Calculations on the reaction [C4H9O3P]H* + Hf(NEtMe)4 → [C4H9O3P]Hf(NEtMe)3* + HNEtMe (Hf(NEtMe)4 = tetrakis(ethylmethylamido)hafnium) at a full inhibitor layer of butylphosphonic acid (bound by BuPO3H2 → PC4H10O3* + ½ H2; 5.4 per nm²), less one molecule per cell, on bare copper(111) (1.48 nm² cell) with optB88-vdW//r2SCAN+rVV10 (remark: not checked against measurements; a chelated product may be lower; a product has no bond to the surface, and might desorb; the reference layer relaxed to a lower form) yield an E(adsorbed products) − E(separated reactants) of -0.53 eV.
With RPBE on rescaled rev-vdW-DF2 geometries, we obtain for one Sb atom filling a single Ru vacancy 4.3 Å beneath the Al-terminated (100) facet of RuAl (remark: the same calculation in rev-vdW-DF2 missed its lab check on pure metals) a substitution energy of Sb for Ru (Sb referenced to gas-phase SbH$_{3}$ minus 3/2 H$_{2}$, Ru to solid Ru) of 0.65 eV.